1. F_O in an amorphous-HfO2 stack between TiN(001) electrodes carrying 5.2×10¹⁴ additional O per cm², 3-fold Hf-coordinated site in a-HfO2, 5.2 Å from the electrode's outermost plane at interface 1, 8.6×10¹³ cm⁻²: r2SCAN (remark: one site in one model; the charge is unsure) q at EF of the electrode 1 e
2. F interstitial in a monoclinic ZrO2(010) stack sandwiched between TiN(001) electrodes, with 5.5 more O atoms per nm², in m-ZrO2, 10.8 Å from the electrode surface plane at interface 1, areal density 9.2×10¹³ cm⁻²: r2SCAN (remark: one site in one model) q at EF of the electrode -1 e, Bader electrons gained by the electrode from the defect -0.34, Bader partial charge of F -0.80 e, distance from the F atom to its nearest bonded neighbour, Zr 2.19 Å
3. V_O in a stack of (001) m-HfO2 between (001) Ti3AlC electrodes, within the monoclinic HfO2 layer, d = 4.9 Å from the electrode's outermost plane, interface 1, 3 Hf neighbours, 7.5×10¹³ cm^-2: LAK (remark: one site in one model) q at EF of the electrode 0.00 e, Bader electrons gained by the electrode from the defect -0.01
4. Al on Hf's site in a stack of monoclinic HfO2(010) between Pt(111) electrodes, 10.5 Å from the electrode's outer plane at interface 2, in the monoclinic HfO2, at a site bonded to 7 O, 9.4×10¹³ per cm²: HSE06 (remark: one site in one model; run without spin) q at EF of the electrode -1 e, Bader electrons gained by the electrode from the defect -0.41, distance from the Al atom to its nearest bonded neighbour, O 1.85 Å, Bader partial charge of Al 2.59 e
5. F on O's site in a stack of amorphous SiO2 between Ru(0001) electrodes with 1.1 more O per nm², 4.6 Å from the electrode's outer plane at interface 1, in the amorphous SiO2, at a site bonded to 2 Si, 10.5×10¹³ per cm²: r2SCAN (remark: one site in one model) q at EF of the electrode 1 e, Bader electrons gained by the electrode from the defect 0.59, Bader partial charge of F -0.91 e, distance from the F atom to its nearest bonded neighbour, Si 1.76 Å
6. oxygen vacancy in TiN(001)/a-Al2O3/TiN(001) stack with oxygen content raised by 5.2 atoms per nm², 3-fold Al-coordinated site in a-Al2O3, 5.9 Å from the electrode's outermost plane at interface 2, 8.6×10¹³ cm⁻²: LAK (remark: one site in one model) q at EF of the electrode 2 e, Bader electrons gained by the electrode from the defect 0.81
7. O vacancy in an m-HfO2(010) stack contacted on both sides by W(110) electrodes, within the monoclinic HfO2 layer, d = 7.0 Å from the electrode's outermost plane, interface 2, 3 Hf neighbours, 9.4×10¹³ cm^-2: LAK (remark: one site in one model) q at EF of the electrode 0.00 e, Bader electrons gained by the electrode from the defect 0.05
8. Al substituting for Hf in an orthorhombic Hf0.5Zr0.5O2 capacitor with TiN(111) electrodes and 5.6 additional O atoms per nm², interface 1, orthorhombic Hf0.5Zr0.5O2 side, 7.8 Å from the electrode's outermost atomic plane, site with 7 bonds to O, sheet density 6.3×10¹³ cm⁻²: LAK (remark: one site in one model; the oxide holds a little charge at the Fermi level) q at EF of the electrode -1 e
9. O vacancy in an Mo(110)–a-Al2O3–Mo(110) sandwich containing 6.2 surplus O atoms per nm², 3-fold Al-coordinated site in a-Al2O3, 5.9 Å from the electrode's outermost plane at interface 2, 8.9×10¹³ cm⁻²: HSE06 (remark: one site in one model) q at EF of the electrode 0.00 e, shortest distance between Al atoms across the vacancy 2.63 Å
10. La on Hf's site in a stack of monoclinic HfO2(010) between Mo(110) electrodes, 10.4 Å from the electrode's outer plane at interface 1, in the monoclinic HfO2, at a site bonded to 7 O, 9.4×10¹³ per cm²: r2SCAN (remark: one site in one model) q at EF of the electrode -1 e, Bader electrons gained by the electrode from the defect -0.25, Bader partial charge of La 2.14 e, distance from the La atom to its nearest bonded neighbour, O 2.24 Å
11. interstitial O in a metal/insulator/metal stack of amorphous SiO2 between Mo(110) electrodes, with 1.8 more O per nm², 7.6 Å from the electrode's outermost atomic layer at interface 1, in the amorphous SiO2, 8.9×10¹³ cm⁻²: LAK (remark: one site in one model; the defect moves or rebonds away from this site; includes another atom's leaving its site) q at EF of the electrode -2 e, Bader electrons gained by the electrode from the defect -0.97, Bader partial charge of O -1.70 e
12. F on O's site in a stack of amorphous HfO2 and amorphous SiO2 between TiN(001) electrodes with 1.7 more O per nm², 11.0 Å from the electrode's outer plane at interface 1 (with the amorphous HfO2) and 1.2 Å from the boundary between the oxides, in the amorphous HfO2, at a site bonded to 3 Hf, 8.6×10¹³ per cm²: HSE06 (remark: one site in one model) q at EF of the electrode 1 e, Bader electrons gained by the electrode from the defect 0.45, distance from the F atom to its nearest bonded neighbour, Hf 2.05 Å, Bader partial charge of F -0.81 e